DFT results

Nb3Mn2Fe [P4/mmm, no. 123] by DFT-r2SCAN (remark: metallic, and in good metals electrons carry most of the heat) => bulk over shear modulus 2.48, longitudinal sound speed 6.16 km/s, transverse sound speed 3.15 km/s, mean sound speed 3.53 km/s, Debye temperature 433 K, minimum lattice thermal conductivity 1.2 W/(m K)
Ca2NbN3 [C2/c, no. 15] by DFT-r2SCAN => bulk over shear modulus 2.31, longitudinal sound speed 7.11 km/s, transverse sound speed 3.72 km/s, mean sound speed 4.17 km/s, Debye temperature 499 K, minimum lattice thermal conductivity 1.3 W/(m K)
LaMgPd4In2 [R-3m] by DFT-r2SCAN (remark: metallic, and in good metals electrons carry most of the heat) => bulk over shear modulus 3.82, longitudinal sound speed 3.86 km/s, transverse sound speed 1.70 km/s, mean sound speed 1.92 km/s, Debye temperature 212 K, minimum lattice thermal conductivity 0.56 W/(m K)
Hg5Te4S [R3m] by r2SCAN+rVV10 (remark: metallic, and in good metals electrons carry most of the heat) => bulk over shear modulus 3.74, longitudinal sound speed 2.79 km/s, transverse sound speed 1.24 km/s, mean sound speed 1.40 km/s, Debye temperature 130 K, minimum lattice thermal conductivity 0.29 W/(m K)
C6H16Br6N4O4Re [P-1, no. 2] by r2SCAN+rVV10 => bulk over shear modulus 2.31, longitudinal sound speed 2.97 km/s, transverse sound speed 1.55 km/s, mean sound speed 1.74 km/s, Debye temperature 223 K, minimum lattice thermal conductivity 0.62 W/(m K)
AgGa5Al4 [C2/m] by DFT-r2SCAN (remark: metallic, and in good metals electrons carry most of the heat) => bulk over shear modulus 3.11, longitudinal sound speed 4.20 km/s, transverse sound speed 1.99 km/s, mean sound speed 2.24 km/s, Debye temperature 254 K, minimum lattice thermal conductivity 0.66 W/(m K)
Ba3In2WO9 [P-3m1] by DFT-r2SCAN => bulk over shear modulus 1.87, longitudinal sound speed 5.73 km/s, transverse sound speed 3.20 km/s, mean sound speed 3.57 km/s, Debye temperature 436 K, minimum lattice thermal conductivity 1.1 W/(m K)
TaV4Fe5 [P4/mmm] by DFT-r2SCAN (remark: metallic, and in good metals electrons carry most of the heat) => bulk over shear modulus 1.49, longitudinal sound speed 5.33 km/s, transverse sound speed 3.17 km/s, mean sound speed 3.51 km/s, Debye temperature 445 K, minimum lattice thermal conductivity 1.2 W/(m K)
ScTiC2 [P63/mmc] by DFT-r2SCAN (remark: metallic, and in good metals electrons carry most of the heat) => bulk over shear modulus 1.38, longitudinal sound speed 9.50 km/s, transverse sound speed 5.77 km/s, mean sound speed 6.37 km/s, Debye temperature 844 K, minimum lattice thermal conductivity 2.3 W/(m K)
BaSrCa2Ni [P4/mmm, no. 123] by DFT-r2SCAN (remark: metallic, and in good metals electrons carry most of the heat) => bulk over shear modulus 1.81, longitudinal sound speed 3.43 km/s, transverse sound speed 1.93 km/s, mean sound speed 2.15 km/s, Debye temperature 187 K, minimum lattice thermal conductivity 0.35 W/(m K)
CaAu3Ga [Pa-3, no. 205] by DFT-r2SCAN (remark: metallic, and in good metals electrons carry most of the heat) => bulk over shear modulus 2.30, longitudinal sound speed 3.02 km/s, transverse sound speed 1.59 km/s, mean sound speed 1.77 km/s, Debye temperature 196 K, minimum lattice thermal conductivity 0.48 W/(m K)
Zn2InGaO5 [Cm, no. 8] by DFT-r2SCAN => bulk over shear modulus 2.86, longitudinal sound speed 6.17 km/s, transverse sound speed 3.01 km/s, mean sound speed 3.38 km/s, Debye temperature 443 K, minimum lattice thermal conductivity 1.3 W/(m K)
Mg2NiSi [P63/mmc, no. 194] by DFT-r2SCAN (remark: metallic, and in good metals electrons carry most of the heat) => bulk over shear modulus 1.37, longitudinal sound speed 6.76 km/s, transverse sound speed 4.11 km/s, mean sound speed 4.54 km/s, Debye temperature 541 K, minimum lattice thermal conductivity 1.3 W/(m K)
V5W2Ir [I4/mmm, no. 139] by DFT-r2SCAN (remark: metallic, and in good metals electrons carry most of the heat) => bulk over shear modulus 2.29, longitudinal sound speed 5.79 km/s, transverse sound speed 3.04 km/s, mean sound speed 3.40 km/s, Debye temperature 421 K, minimum lattice thermal conductivity 1.1 W/(m K)
BaAu2In2 [I4/mmm, no. 139] by DFT-r2SCAN (remark: metallic, and in good metals electrons carry most of the heat) => bulk over shear modulus 2.99, longitudinal sound speed 3.02 km/s, transverse sound speed 1.45 km/s, mean sound speed 1.63 km/s, Debye temperature 164 K, minimum lattice thermal conductivity 0.37 W/(m K)
Tl3I2Br [Immm, no. 71] by r2SCAN+rVV10 => bulk over shear modulus 3.01, longitudinal sound speed 2.06 km/s, transverse sound speed 0.99 km/s, mean sound speed 1.11 km/s, Debye temperature 97 K, minimum lattice thermal conductivity 0.19 W/(m K)